Calculated properties

Calculations on zinc blende gallium nitride with DFT (r2SCAN) yield an energy relative to wurtzite of 8.54 meV per atom.
Calculations on aluminum nitride (space group P-6m2) with AM05 (remark: doubtful: it includes the strain energy of another functional's geometry) yield an energy relative to wurtzite of 757.5 meV per atom.